Within PBEsol, the hafnium tantalum antimonide HfTa3Sb4 (R3) is found to have a polycrystalline P-wave velocity of 4.404 km/s, a transverse wave speed c_T in a polycrystalline solid of 2.374 km/s and a θ_D from elastic constants of 291.1 K.
H substituting for O (2-fold site) in MgV2O6 (C2/m) (1 in 36) was studied in LDA (remark: doubtful: it includes the strain energy of another functional's geometry), where its substitution energy equals 3.84 eV.
Within r2SCAN, a thin (100)-oriented layer of copper iron antimonide CuFeSb (~8 Å thick, outermost Cu replaced by Ag) is found to have an electron work function of 4.54 eV.
Ni substituting for Rh in Rh2Pd (I4/mmm) (1 in 18) was studied in LDA (remark: doubtful: it includes the strain energy of another functional's geometry), where its substitution energy equals 0.28 eV.